crystal	case	functional	remark	E_HOMO − E_HOMO(polar Pca2_1 phase), anion-aligned [eV]	conduction band minimum relative to that of the polar Pca21 phase (aligned at the anions) [eV]
Hf0.25Zr0.75O2:Sr (3.12 cat%) in the monoclinic P21/c phase with compensating V_O on 1.56% of sites	0 GPa, Zr24Hf7SrO63 quasirandom supercell, single configuration	HSE06 on r²SCAN+rVV10 geometries	not checked against measurements	0.01	0.10
tetragonal (P42/nmc) HfO2 with Sr on 6.25% of the cation sites and Ta on 12.5% of the cation sites	stress-free, one quasi-random Hf26Ta4Sr2O64 cell	HSE06 on r²SCAN+rVV10 geometries	not checked against measurements; the tetragonal cell is distorted, and is tetragonal only on average	0.18	0.04